DFT results

## wurtzite GaN co-doped with Zn (4.17% of cation sites) and Ge (4.17% of cation sites), no applied stress, one SQS realization with cell contents Ga44Zn2Ge2N48
DFT (LDA) results
remark: not checked against measurements
electromechanical coupling kt²: 1.6 %

## wurtzite GaN co-doped with Zn (4.17% of cation sites) and Hf (4.17% of cation sites), no applied stress, one SQS realization with cell contents Ga44Zn2Hf2N48
DFT-HSE06 results
remark: not checked against measurements
electromechanical coupling kt²: 2.1 %

## GaN (wurtzite), La content 33.3% of cation sites, (0001) growth plane, +3% biaxial strain, disorder represented by a single quasi-random Ga32La16N48 supercell
r2SCAN+rVV10 results
remark: not checked against measurements
electromechanical coupling kt²: 3.6 %

## wurtzite GaN with Mg on 16.7% of the cation sites and Ta on 8.33% of the cation sites, stress-free, one quasi-random Ga36Mg8Ta4N48 cell
DFT-HSE06 results
remark: not checked against measurements
electromechanical coupling kt²: 3.3 %

## wurtzite AlN carrying Si on the cation sublattice at 4.17% site occupancy and C on the anion sublattice at 4.17% site occupancy, no applied stress, one SQS realization with cell contents Al46Si2C2N46
DFT-PBEsol results
remark: the same calculation in r2SCAN+rVV10 missed its lab check
electromechanical coupling kt²: 7.5 %

## wurtzite AlN co-doped with In (8.33% of cation sites) and La (8.33% of cation sites), no applied stress, one SQS realization with cell contents Al40In4La4N48
DFT-PBEsol results
remark: the same calculation in r2SCAN+rVV10 missed its lab check
electromechanical coupling kt²: 6.7 %

## wurtzite ZnO with Mg on 66.7% of the cation sites, (0001) film at -2% biaxial strain, one quasi-random Mg32Zn16O48 cell
DFT-PBEsol results
remark: not checked against measurements
electromechanical coupling kt²: 10.5 %

## Al0.67Sc0.33N (wurtzite), Y content 2.08% of cation sites, no applied stress, one SQS realization with cell contents Al31Sc16YN48
DFT-HSE06 results
remark: the same calculation in r2SCAN+rVV10 missed its lab check
electromechanical coupling kt²: 22.0 %